DFT results

According to HSE06, trigonal Ba5Ta4O15 (01-11) (P-3m1) (BaO2-terminated, with O beneath, from the bulk band edges) has an E_vac − E_VBM of 6.64 eV.
According to HSE06, rhombohedral Cd5Te4S (11-20) (R3m) (Cd5Te4S-terminated, with Cd5Te4S beneath, from the bulk band edges) has an E_vac − E_VBM of 5.66 eV.
According to r2SCAN, the (10-12) surface of CsTa3O6(SeO3)2 (P-3m1) (ending in O over O and Se, from the bulk band edges) has an E_vac − E_VBM of 7.82 eV.
According to r2SCAN, orthorhombic barium zirconate (010) (Imma) (ZrO2-terminated, with BaO beneath, from the bulk band edges) has an E_vac − E_VBM of 5.70 eV.